gaseous VCl3I (name: trichloroiodovanadium) was studied in G0W0@ωB97X-D3(BJ)//ωB97X-D3(BJ) (remark: not checked against measurements), where its binding energy of occupied level 13, counted from the highest, with levels of like energy grouped equals 14.0 eV, its binding energy of occupied level 14, counted from the highest, with levels of like energy grouped equals 14.1 eV, its binding energy of occupied level 15, counted from the highest, with levels of like energy grouped equals 21.5 eV, its binding energy of occupied level 16, counted from the highest, with levels of like energy grouped equals 25.1 eV and its binding energy of occupied level 17, counted from the highest, with levels of like energy grouped equals 25.5 eV.
gaseous BCl(NEt2) (name: chloro(diethylamido)boron) was studied in G0W0@ωB97X-D3(BJ)//ωB97X-D3(BJ) (remark: not checked against measurements), where its binding energy of occupied level 13, counted from the highest, with levels of like energy grouped equals 15.7 eV, its binding energy of occupied level 14, counted from the highest, with levels of like energy grouped equals 16.6 eV, its binding energy of occupied level 15, counted from the highest, with levels of like energy grouped equals 17.6 eV, its binding energy of occupied level 16, counted from the highest, with levels of like energy grouped equals 20.2 eV, its binding energy of occupied level 17, counted from the highest, with levels of like energy grouped equals 21.2 eV and its binding energy of occupied level 18, counted from the highest, with levels of like energy grouped equals 23.6 eV.
Within r2SCAN+rVV10, Si,Ti co-doped antipolar orthorhombic Pbca ZrO2 with 3.12% Si and 3.12% Ti on the cation sites (σ = 0, single SQS configuration, Zr30SiTiO64) (remark: not checked against measurements) is found to have a pseudocubic lattice parameter, shortest axis of 5.012 Å, a length of the middle pseudocubic axis of 5.074 Å and a longest cell edge in the pseudocubic setting of 5.231 Å.
Within r2SCAN on r2SCAN+rVV10 geometries, a Cl atom (bonded to W) of intact adsorbed WCl5 on bare (001) surface of C54-TiSi2 (surface concentration Γ = 0.64 nm⁻²) (remark: the thin slab distorts; the surface is metastable, as it has a lower form; at best metastable, as a reacted form is lower; a charge-transfer final state, so the main line may lie higher) is found to have a q_Bader(Cl) with the core hole (hole charge included) of 0.03 e and a Bader electrons gained by the adsorbate upon core-hole creation (overestimates the charge transfer) of 0.80.